First-principles data

full-Heusler HfNi2Sn (Fm-3m) by rSCAN -> DOS within ~0.2 eV of E_F 0.487 states/eV per atom, mean magnitude of the group velocity on the Fermi surface 4.241 10⁵ m/s